Y3FeSb in Pm-3m / HSE06 hybrid DFT / formation enthalpy: -0.02 eV per atom
ZnCd$_2$MgTe$_4$ in No. 82 / r2SCAN+D3(BJ) (remark: doubtful: it includes the strain energy of another functional's geometry) / formation enthalpy: -0.64 eV per atom
Ru$_3$WO$_8$ in No. 71 / DFT (PBEsol) / formation enthalpy: -1.38 eV per atom
Ga2AlAs3 in Cmc21 / optPBE-vdW / formation enthalpy: -0.40 eV per atom
Ti$_2$ZrB$_6$ in No. 166 / PET-OMat-S (machine-learned potential) / formation enthalpy: -0.98 eV per atom
Pt$_2$MnHf in No. 139 / DFT (PBEsol) / formation enthalpy: -0.75 eV per atom
antiperovskite Sc3AlC in Pm-3m / HSE06 hybrid DFT / formation enthalpy: -0.75 eV per atom
NbAg$_2$LiS$_4$ in No. 111 / HSE06 hybrid DFT / formation enthalpy: -0.83 eV per atom
AgNi$_4$ in No. 166 / WC (remark: doubtful: it includes the strain energy of another functional's geometry) / formation enthalpy: 0.19 eV per atom
AgSrI$_5$Br in No. 1 / SOGGA / formation enthalpy: -0.88 eV per atom
Ga$_3$AlRh$_4$Y$_2$ in No. 38 / PET-MAD-S 1.6 (machine-learned potential) / formation enthalpy: -0.92 eV per atom
delta′-NbN in P63/mmc / DFT (PBEsol) / formation enthalpy: -1.32 eV per atom [observed: NbN (phase not stated): formation enthalpy -236.4 kJ/mol (298.15 K)]